{"formula": "CH₃NC(CH₃)NCH₂_ads on nickel (111)", "xc": "rev-vdW-DF2", "minimum adsorbate–surface C–Ni distance [Å]": 1.95, "minimum adsorbate–surface N–Ni distance [Å]": 1.93, "max. C-N bond length (adsorbate) [Å]": 1.46, "C–C bond distance in the adsorbate [Å]": 1.50}